Ti8CN3 (#21), +1.2% biaxial strain in the (001) plane / MS2 / electronic density of states near the Fermi level (within about 0.4 eV): 0.495 states/eV per atom
titanium molybdenum silicide Ti3MoSi8 (#21), -1% biaxial strain in the (001) plane / DFT-PBE / electronic density of states near the Fermi level (within about 0.4 eV): 0.321 states/eV per atom